Simulation summary

| crystal | space group | system | method | result |
|---|---|---|---|---|
| Ta₃In | P4/mmm | biaxially strained by +2.4% in the (100) plane, cell otherwise fixed | MS2 | density of states within about 0.2 eV of the Fermi level 0.557 states/eV per atom; mean Fermi velocity 3.641 10⁵ m/s; energy relative to the unstrained cell 23.01 meV/atom; mean in-plane stress, positive in tension 7.955 GPa |
| CaAu4Sb2 | R-3m | - | HSE06 | density of states within about 0.2 eV of the Fermi level 0.147 states/eV per atom |
| Cr₂Pt₃ | I4/mmm | - | PBEsol | density of states within about 0.2 eV of the Fermi level 0.995 states/eV per atom; spin polarisation near the Fermi level 6.18 %; shear modulus (Hill average) 143.2 GPa; Young's modulus (Hill average) 367.3 GPa; elastic constant C11 574.4 GPa; elastic constant C12 84.87 GPa |
| Al₂C | P3̄m1 | lattice fixed to that of Al₂B | MS0 | density of states within about 0.2 eV of the Fermi level 0.360 states/eV per atom |